First-principles data

Calculations on CsB3O5 [P212121] with DFT-r2SCAN yield a shear modulus of 17 GPa and a Young's modulus of 42 GPa. Calculations on Sc2SeS2 [Immm] with DFT-r2SCAN yield a shear modulus of 38 GPa and a Young's modulus of 94 GPa. Calculations on Pb4Zr3TiO12 [Pm] with DFT-r2SCAN yield a shear modulus of 52 GPa and a Young's modulus of 138 GPa. Calculations on Sr7MnRh8Te8O48 [C2] with DFT-r2SCAN yield a shear modulus of 45 GPa and a Young's modulus of 118 GPa.